With optB88-vdW//rev-vdW-DF2, we obtain for the reaction CH3CCH* → CH2CCH* + H* on Mo(110) (remark: not checked against measurements) an energy change of the surface reaction, each species adsorbed on its own of 0.16 eV. Calculations on the reaction [C4H9O3P]H* + Hf(NEtMe)4 → [C4H9O3P]Hf(NEtMe)3* + HNEtMe (Hf(NEtMe)4 = tetrakis(ethylmethylamido)hafnium) at a full inhibitor layer of butylphosphonic acid (bound by BuPO3H2 + OH* → PC4H10O3* + H2O; 3.4 per nm²) on amorphous SiO2 with 4.1 OH per 100 Å² of surface (supercell area of 1.45 nm²) with optB88-vdW//r2SCAN+rVV10 (remark: not checked against measurements; a chelated product may be lower; one patch of a glass that a learned potential made; the slab has a lower form) yield a ΔE_rxn (separated reactants → adsorbed products) of -2.37 eV and a ΔE, separated reactants → separated products of -1.83 eV. Calculations on SiF(CH3)3* → SiF(CH3)2* + CH3* on Ir(111) with rev-vdW-DF2 (remark: not checked against measurements) yield an energy change of the surface reaction, each species adsorbed on its own of -0.86 eV. Calculations on the reaction TiCpNCl* → TiCpN* + Cl* on N/Ti-terminated TiN(100) with optB88-vdW//rev-vdW-DF2 (remark: this method puts whole depositions too far uphill) yield an energy change of the surface reaction, each species adsorbed on its own of 0.88 eV. With r2SCAN+rVV10//rev-vdW-DF2, we obtain for the loss of one O atom from adsorbed RuO3 to the Ru(0001) surface, leaving RuO2* and O*, at a CO precoverage of 7.9 per nm² (A = 1.02 nm²) (remark: this method puts whole depositions too far uphill) an energy change of the surface reaction, each species adsorbed on its own of -0.90 eV. With r2SCAN+rVV10, we obtain for the etch step (*Si)2SiCl2 → the surface without it + SiCl2(g) (SiCl2 leaving; once the site has reacted with 1 HCl) on Si(100)-(2×1), with one H on each dimer atom (1.18 nm² cell) (remark: not checked against measurements) an E_rxn to the adsorbed product state of 3.06 eV. Calculations on cyclo[CCCHCHCHCH]* ⟶ cyclo[CCCCHCHCH]* + H* on RuAl(100) with Al termination with rev-vdW-DF2 (remark: not checked against measurements) yield an energy change of the surface reaction, each species adsorbed on its own of 0.65 eV. With optB88-vdW//r2SCAN+rVV10, we obtain for the reaction CoCp2 → Co(C5H5)* + C5H5* (CoCp2 = bis(cyclopentadienyl)cobalt) at a full inhibitor layer of aniline (bound by aniline → C6H6N* + ½ H2; 2.0 per nm²), less one molecule per cell, on bare cobalt(0001) (supercell area of 1.47 nm²) (remark: not checked against measurements) a ΔE_rxn (separated reactants → adsorbed products) of -2.05 eV. Calculations on the reaction PhPO3H2 → C6H6O3P* + H* (by O-H scission; PhPO3H2 = phenylphosphonic acid) on amorphous Al2O3 with 7.2 OH per nm² (1.11 nm² cell) with r2SCAN+rVV10 (remark: not checked against measurements; one patch of a glass that a learned potential made; other bonds change too; the slab has a lower form) yield a reaction energy from the separated reactants to the adsorbed products, with the surface annealed of -2.47 eV. Calculations on CH3C(O)O* + O* -> CH2C(O)O* + OH* on Rh (111) with rev-vdW-DF2 (remark: not checked against measurements) yield an energy change of the surface reaction, each species adsorbed on its own of 0.66 eV. Calculations on the dissociation of cyclo[C(CHCH3)CHCHCHCH]* into cyclo[C(CHCH2)CHCHCHCH]* and H* on the Si-terminated IrSi(011) surface (axes b < a < c) with optB88-vdW//rev-vdW-DF2 (remark: not checked against measurements) yield an energy change of the surface reaction, each species adsorbed on its own of 0.43 eV. Calculations on the reaction HfCp(NMe2)3 → C11H22HfN3* + H* (by C-H scission; HfCp(NMe2)3 = (cyclopentadienyl)tris(dimethylamido)hafnium) at a full inhibitor layer of 1,2,4-triazole (bound by triazole → C2H3N3*; 2.7 per nm²) on bare W(110) (1.48 nm² cell) with optB88-vdW//r2SCAN+rVV10 (remark: not checked against measurements; a product has no bond to the surface, and might desorb) yield a ΔE_rxn (separated reactants → adsorbed products) of -0.60 eV.